Crystal; Space group; Method; Calculated band gap [eV]
UCo4Sn; No. 216; HSE06; 0.0